* dreyerite (BiVO₄), +1.2% biaxial strain in the (001) plane: PET-OMat-S (machine-learned potential) ΔE vs. the undeformed cell 2.249 meV atom⁻¹, mean in-plane normal stress in the tension-positive convention 1.956 GPa